Computed values

a-InZnO (In:Zn = 1:1), O atom (bonded to 1 In and 2 Zn; 3.58 Å from the defect) at an O vacancy holding one H (charge -1; as H on metal; the missing O was bonded to 1 In and 3 Zn; nearest metals Zn at 1.8 Å, Zn at 2.1 Å, In at 2.2 Å, Zn at 2.4 Å and Zn at 3.3 Å) by r2SCAN meta-GGA (remark: such values missed their lab check; a learned potential made the glass; it may ionize in a larger cell; metals trap two of the electrons, and in HSE06 such forms are almost never as stable as charge +1) → ¹⁷O QCC (C_Q) 2.86 MHz, EFG asymmetry parameter η 0.68
a-InGaZnO4 model prepared by cooling at 3 K/ps, In atom (bonded to 5 O; to 4 O without the defect; 2.39 Å from the defect) at interstitial H (charge -1; as a hydroxyl; nearest metals Ga at 2.4 Å, In at 2.4 Å, Zn at 2.4 Å, In at 2.7 Å and Ga at 3.4 Å) by r2SCAN meta-GGA (remark: not checked against measurements; a learned potential made the glass; metals trap two of the electrons, and in HSE06 such forms are almost never as stable as charge +1; includes a lasting rearrangement of the glass; without the cell's charged background, about 0.2 eV higher per unit of positive charge; with the core hole its sign may differ) → In 1s XPS binding energy shift (initial-state approximation) referenced to the mean of all In sites in the defect-free film 0.54 eV, defect-induced initial-state shift in the In 1s binding energy of the same atom -0.13 eV
SiO2(101) (α-cristobalite, single SiOH: 4.9 nm⁻²), O atom (in C6H18HfN3OZn; bonded to Hf and Zn; accepting an H bond from O) of the adsorbed product of the step Zn-O-H* + Hf(NMe2)4 → Zn-O-Hf(NMe2)3* + HNMe2 (earlier: ZnMe2 binds at O-H and loses Me as CH4, then H2O replaces the grafted group's Me with OH, releasing CH4), adsorption density 0.61 nm⁻² by PBEsol ΔSCF on r2SCAN+rVV10 geometries (remark: not checked against measurements; the product may have lower forms) → oxygen 1s core-electron binding energy shift (ΔCEBE) from O bonded to 2 H in gaseous H2O -4.23 eV
tetragonal molybdenum silicide Mo5Si3 in I4/mcm, Si_Mo-V_Mo pair by RPBE (remark: the same calculation in r2SCAN missed its lab check on diffusion in compounds; a lower path may exist) → activation energy for migration within the ab plane 3.80 eV, activation energy for diffusion in the basal plane (formation + migration), stoichiometric crystal at 300 °C 6.60 eV, Em (⊥ c) from the lowest metastable minimum on the path 3.55 eV
anion dissociation (GaClBr⁻ → GaCl + Br⁻, gas phase) by ωB97M-V//ωB97X-D3(BJ) (remark: not checked against measurements) → D(0 K) 1.27 eV
amorphous In-Zn oxide (In:Zn = 1:3), In atom (bonded to 6 O; 3.66 Å from the defect) at an O vacancy (charge 0; the missing O was bonded to 1 In and 3 Zn; nearest metals Zn at 1.7 Å, Zn at 1.8 Å, In at 2.0 Å, Zn at 2.4 Å and In at 3.3 Å) by HSE06 on r2SCAN geometries (remark: such values missed their lab check, which had only other elements; a learned potential made the glass) → ¹¹⁵In C_Q 55 MHz
Σ7 (321)[-111] symmetric tilt grain boundary in fcc Al, extension normal to the interface at 0 K, in-plane cell vectors frozen, 52-site bicrystal, minimum width 4.9 Å, interfaces 14 Å apart, 450 eV kinetic energy cutoff, strain relative to the solute-free bicrystal length, tensile stress positive by r2SCAN meta-GGA → normal traction at 0% strain 0.2 GPa, normal traction at 3% strain 3.8 GPa, normal traction at 6% strain 5.7 GPa, normal traction at 9% strain 7.1 GPa, normal traction at 12% strain 8.4 GPa, normal traction at 15% strain 9.4 GPa
carbon–potassium neutral-atom pair in isolation, lowest-energy state found, with respect to the isolated atoms by scalar-relativistic r2SCAN (remark: not checked against measurements) → interaction energy ΔE_int at 0.35 Å 790.4 eV, interaction energy ΔE_int at 0.4 Å 569.4 eV, interaction energy ΔE_int at 0.45 Å 425.5 eV, interaction energy ΔE_int at 0.5 Å 327.9 eV, interaction energy ΔE_int at 0.6 Å 203.2 eV, interaction energy ΔE_int at 0.7 Å 122.8 eV